Simulation summary

According to PET-MAD-S 1.6 (machine-learned potential), Sn4SSeTe2 (P2/m) has an average volume per atom of 29.2 Å3/atom.
According to PET-MAD-S 1.6 (machine-learned potential), Sn5Ge2Si5 (Pmm2) has an average volume per atom of 26.4 Å3/atom.